We ran PBE0-D3(BJ)//ωB97X-D3(BJ) on the gas-phase dissociative electron attachment e⁻ + MoO(Me-amd) → MoO⁻ + Me-amd (Me-amd: N,N'-dimethylacetamidinato) (remark: not checked against measurements; a ground state's spin is unsure) and found that its thermochemical threshold energy at 0 K is 3.56 eV. We ran r2SCAN-D4//ωB97X-D3(BJ) on the gas-phase dissociative ionization e⁻ + InMe(NH2) → In(NH2) + CH3⁺ + 2 e⁻ (remark: not checked against measurements) and found that its thermochemical threshold energy at 0 K is 10.91 eV. We ran CCSD(T)//ωB97X-D3(BJ) on the SnClBr + Cl⁻ channel of DEA to gaseous SnCl₂Br (remark: not checked against measurements) and found that its thermochemical threshold energy at 0 K is -1.70 eV. We ran r2SCAN-D4//ωB97X-D3(BJ) on the gas-phase dissociative electron attachment e⁻ + Si(OEt)3 → Si(OEt)2 + OEt⁻ (remark: not checked against measurements) and found that its thermochemical threshold energy at 0 K is 1.38 eV. When the gas-phase dissociative electron attachment e⁻ + MoF5(NHMe) → MoF5 + NHMe⁻ is calculated with PBE0-D3(BJ)//ωB97X-D3(BJ) (remark: not checked against measurements), the thermochemical threshold energy at 0 K is 1.83 eV. We ran ωB97M-V//ωB97X-D3(BJ) on F⁺ fragment ion production via e⁻ + SnF₂(OH) → SnF(OH) + F⁺ + 2e⁻ in the gas phase (remark: not checked against measurements) and found that its thermochemical threshold energy at 0 K is 20.11 eV. When the gas-phase dissociative electron attachment e⁻ + P(SiH3)3 → P(SiH3)2 + SiH3⁻ is calculated with CCSD(T)//ωB97X-D3(BJ) (remark: not checked against measurements), the thermochemical threshold energy at 0 K is 1.76 eV. We ran CCSD(T)//ωB97X-D3(BJ) on the gas-phase DI process e⁻ + C₂H₃Cl → 2e⁻ + CHCl⁺ + CH₂ (parent molecule: chloroethylene) and found that its thermochemical threshold energy at 0 K is 16.16 eV. When the gas-phase dissociative electron attachment e⁻ + CF3O → COF2⁻ + F (parent molecule: trifluoromethoxy radical) is calculated with CCSD(T)//ωB97X-D3(BJ) (remark: not checked against measurements), the thermochemical threshold energy at 0 K is 1.02 eV. When the electron-induced heterolytic dissociation FeH(CO)₄ → FeH(CO)₃⁻ + CO⁺ in the gas phase is calculated with PBE0-D3(BJ)//ωB97X-D3(BJ) (remark: not checked against measurements; the double hybrid and the other functionals disagree; a ground state's spin is unsure), the thermochemical threshold energy at 0 K is 13.66 eV. We ran PBE0-D3(BJ)//ωB97X-D3(BJ) on the Si(CF₃) + F⁻ channel of DEA to gaseous Si(CF₃)F (remark: not checked against measurements) and found that its thermochemical threshold energy at 0 K is 2.82 eV. When the gas-phase dissociative ionization e⁻ + MgI(OH) → MgI + OH⁺ + 2 e⁻ is calculated with CCSD(T)//ωB97X-D3(BJ) (remark: not checked against measurements), the thermochemical threshold energy at 0 K is 17.61 eV. When the gas-phase dissociative electron attachment e⁻ + GeMe3(NSi2H6) → GeMe3⁻ + NSi2H6 is calculated with ωB97M-V//ωB97X-D3(BJ) (remark: not checked against measurements), the thermochemical threshold energy at 0 K is 2.96 eV. We ran PBE0-D3(BJ)//ωB97X-D3(BJ) on the gas-phase dissociative electron attachment e⁻ + Ge2H6 → GeH3⁻ + GeH3 (remark: not checked against measurements) and found that its thermochemical threshold energy at 0 K is 1.36 eV. When the gas-phase dissociative ionization e⁻ + BMe(NMe2) → BMe⁺ + NMe2 + 2 e⁻ is calculated with B2GP-PLYP-D3(BJ)//ωB97X-D3(BJ) (remark: not checked against measurements), the thermochemical threshold energy at 0 K is 12.83 eV. When ion-pair production in the gas phase (e + HfCl(OH)₂ → Hf(OH)₂⁺ + Cl⁻ + e) is calculated with B2GP-PLYP-D3(BJ)//ωB97X-D3(BJ) (remark: not checked against measurements), the thermochemical threshold energy at 0 K is 8.16 eV. We ran ωB97M-V//ωB97X-D3(BJ) on the gas-phase ion-pair formation e⁻ + BHFCl → BHCl⁺ + F⁻ + e⁻ (remark: not checked against measurements) and found that its thermochemical threshold energy at 0 K is 11.37 eV. We ran ωB97M-V//ωB97X-D3(BJ) on the gas-phase dissociative ionization e⁻ + MgH(OEt) → Mg(OEt)⁺ + H + 2 e⁻ (remark: not checked against measurements) and found that its thermochemical threshold energy at 0 K is 10.27 eV. We ran ωB97M-V//ωB97X-D3(BJ) on the gas-phase dissociative electron attachment e⁻ + BMe3(AsH3) → BMe2(AsH3) + CH3⁻ (remark: not checked against measurements) and found that its thermochemical threshold energy at 0 K is 4.06 eV. When the gas-phase dissociative ionization e⁻ + BMe2(NEt2) → BMe2 + NEt2⁺ (rearranged) + 2 e⁻ is calculated with ωB97M-V//ωB97X-D3(BJ) (remark: not checked against measurements), the thermochemical threshold energy at 0 K is 10.40 eV. We ran CCSD(T)//ωB97X-D3(BJ) on the gas-phase dissociative electron attachment e⁻ + nPrOH → CH2CH2OH + CH3⁻ (parent molecule: 1-propanol) (remark: not checked against measurements) and found that its thermochemical threshold energy at 0 K is 3.73 eV. We ran r2SCAN-D4//ωB97X-D3(BJ) on the gas-phase dissociative ionization e⁻ + SiH3(NEtMe) → SiH3 + NEtMe⁺ (rearranged) + 2 e⁻ (remark: not checked against measurements) and found that its thermochemical threshold energy at 0 K is 8.77 eV. When the gas-phase DEA pathway from HfO(OH)₂ to the fragment anion OH⁻ and its neutral counterpart HfO(OH) is calculated with ωB97M-V//ωB97X-D3(BJ) (remark: not checked against measurements), the thermochemical threshold energy at 0 K is 3.52 eV. When the gas-phase dissociative ionization e⁻ + Pt(C2H4)(CO)2 → Pt(CO)2⁺ + C2H4 + 2 e⁻ is calculated with r2SCAN-D4//ωB97X-D3(BJ) (remark: not checked against measurements), the thermochemical threshold energy at 0 K is 10.56 eV.